Computed values

compound	space group	expt.	functional	result
NbBO4	I41/amd	density 5.27 g/cm³ (zircon type, X-ray density)	r²SCAN	density 5.23 g/cm³; energy above competing phases -53 meV/atom; cohesive energy 6.80 eV/atom
Er5BS4	I4/m, No. 87	-	r²SCAN	density 8.06 g/cm³; energy above competing phases 5 meV/atom; states at Fermi level 0.25 per eV per atom